## KSbTe<sub>2</sub> in R3m, no. 160
PBEsol on HSE06 bands+SOC results
orientation-averaged electron mobility at 300 K: 208.3 cm²/Vs
electron mobility (⊥ c, 300 K): 285.9 cm²/Vs
electron mobility parallel to c at 300 K: 53.24 cm²/Vs
300 K hole mobility μ<sub>p</sub>, avg. over crystal directions: 12.04 cm²/Vs
basal-plane hole mobility at 300 K: 14.62 cm²/Vs
μ<sub>h</sub>,c (300 K): 6.890 cm²/Vs